We ran PBE+D3 on CsCu₂Br₃ [Cmcm, orthorhombic] (+1% uniaxial strain along [010]) and found that its direction-averaged hole mass mh (harmonic mean) is 1.871 m₀.
We ran DFT (PBEsol) on ordered Sr₀.₅Ca₀.₅Hf₀.₅Ti₀.₅O₃ [F4̄3m, cubic] (remark: doubtful) and found that its direction-averaged hole mass mh (harmonic mean) is 1.176 m₀.